Computed values

Task: estimate the vdW-DF-C09 result for CSi₂O₆ (C2) (remark: without LO-TO splitting).
Answer: top zone-centre optical mode 1135 cm⁻¹